Task: estimate the PBE result for W2Al (I4/mmm).
Answer: ρ 13.83 g cm⁻³, ΔE vs. competing phases 106 meV per atom, cohesive energy of the solid 6.72 eV atom⁻¹ and N(EF) 0.79 per eV per atom

Q: What does PBE give for ordered NaCd0.5Zn0.5Sb (Pmn21, orthorhombic)?
A: The magnetic moment per atom is 0.00 μB/atom.

Q: What does HSE06 give for LaPtP (P63/mmc, hexagonal)?
A: The V/N is 21.0 Å³ per atom.

Q: What does r²SCAN+D4 give for SBr4 (P-43m, cubic)?
A: The ρ is 3.39 g cm⁻³.

Task: estimate the r²SCANh result for TiSi2O6 (P43212, tetragonal).
Answer: E_f -3.10 eV atom⁻¹

Q: What does r²SCAN+rVV10 give for CsCoTiO4 (Pmmn, orthorhombic)?
A: The rigidity modulus is 35.7 GPa and the Young's modulus (Y) is 94.7 GPa.

Q: What does r2SCAN give for Mn2TlSbTe (P4mm, tetragonal)?
A: The magnetic moment per atom is 0.00 μB/atom.

Q: What does PBE give for Sc3SnB (Pm-3m, cubic)?
A: The ρ is 4.36 g cm⁻³, the ΔE vs. competing phases is 5 meV per atom, the cohesive energy of the solid is 4.97 eV atom⁻¹ and the N(EF) is 0.29 per eV per atom.

Task: estimate the r²SCAN+U result for Rb2AgCrF6 (Fm-3m, cubic).
Answer: largest atomic magnetic moment 2.42 μ_B, magnetic polarization J 0.00 T and energy of the lowest non-ferromagnetic order relative to the ferromagnetic state 0.0 meV per magnetic atom

Task: estimate the PBE result for LaOsBN (P4/nmm, tetragonal).
Answer: ρ 10.31 g cm⁻³, ΔE vs. competing phases 31 meV per atom, cohesive energy of the solid 6.88 eV atom⁻¹ and N(EF) 0.38 per eV per atom

Task: estimate the r2SCAN result for NiOsSb4 (P2/m, monoclinic).
Answer: E_f -0.09 eV atom⁻¹

Task: estimate the r²SCAN0 result for double perovskite Cs2KTbCl6.
Answer: ρ 3.20 g cm⁻³ and ΔE vs. competing phases 10 meV per atom